Calculated properties

At the harmonic transition-state theory on r2SCAN+rVV10//rev-vdW-DF2 level, the reaction MoCp(CO)2(NO)* → MoCp(CO)2* + NO* on Mo(321) (remark: the same calculation in rev-vdW-DF2 missed its lab check on barriers; it probably has a faster way to split; only an estimate, as no saddle converged) shows a log10 of the rate constant of the forward reaction in s⁻¹ at 200 °C of 7.5, a log10 of the rate constant of the forward reaction in s⁻¹ at 300 °C of 8.7, a log10 of the rate constant of the forward reaction in s⁻¹ at 400 °C of 9.5, a log10 of the site-normalized backward rate constant in s⁻¹ at unit coverages, 300 °C of 5.6 and a log10 of the reactive sticking coefficient at 300 °C of 0.0.